DFT results

* La3Ru2Ge7 [#65]: r²SCAN ruthenium electric field gradient (Vzz) -1.78 ×10²¹ V/m², quadrupole asymmetry parameter for ruthenium 0.71, Ru quadrupolar coupling magnitude 19.8 MHz, max. NQR freq. (Ru) 5.49 MHz
* RaGdCuO2(BO3) [#100]: r²SCAN+U radium electric field gradient (Vzz) 18.0 ×10²¹ V/m², quadrupole asymmetry parameter for radium 0.00, gadolinium electric field gradient (Vzz) 5.50 ×10²¹ V/m², quadrupole asymmetry parameter for gadolinium 0.01, Gd quadrupolar coupling magnitude 169 MHz, max. NQR freq. (Gd) 84.5 MHz
* RbCuI2Cl6 [#2]: r²SCAN+rVV10 rubidium electric field gradient (Vzz) 2.47 ×10²¹ V/m², quadrupole asymmetry parameter for rubidium 0.45, Rb quadrupolar coupling magnitude 7.98 MHz, max. NQR freq. (Rb) 4.13 MHz, copper electric field gradient (Vzz) -13.5 ×10²¹ V/m², quadrupole asymmetry parameter for copper 0.23
* H2SI2 [#14]: r²SCAN+rVV10 sulfur electric field gradient (Vzz) 12.2 ×10²¹ V/m², quadrupole asymmetry parameter for sulfur 0.92, S quadrupolar coupling magnitude 20.4 MHz, max. NQR freq. (S) 11.6 MHz
* K2LiEuCl6 [Fm-3m]: r²SCAN+rVV10 potassium electric field gradient (Vzz) -0.123 ×10²¹ V/m², quadrupole asymmetry parameter for potassium 0.00, K quadrupolar coupling magnitude 0.179 MHz, max. NQR freq. (K) 0.090 MHz, lithium electric field gradient (Vzz) 0.00 ×10²¹ V/m², chlorine electric field gradient (Vzz) 3.23 ×10²¹ V/m²
* Sc2Ir2Ga3Ge [#8]: r²SCAN germanium electric field gradient (Vzz) 5.32 ×10²¹ V/m², quadrupole asymmetry parameter for germanium 0.60, Ge quadrupolar coupling magnitude 25.2 MHz, max. NQR freq. (Ge) 4.08 MHz
* YHfCu2Sn2 [P-3m1]: r²SCAN yttrium electric field gradient (Vzz) -5.32 ×10²¹ V/m², quadrupole asymmetry parameter for yttrium 0.00, hafnium electric field gradient (Vzz) -6.18 ×10²¹ V/m², quadrupole asymmetry parameter for hafnium 0.00, Hf quadrupolar coupling magnitude 503 MHz, max. NQR freq. (Hf) 108 MHz
* MgPt3O6 [#65]: r²SCAN magnesium electric field gradient (Vzz) 1.95 ×10²¹ V/m², quadrupole asymmetry parameter for magnesium 0.36, Mg quadrupolar coupling magnitude 9.40 MHz, max. NQR freq. (Mg) 2.75 MHz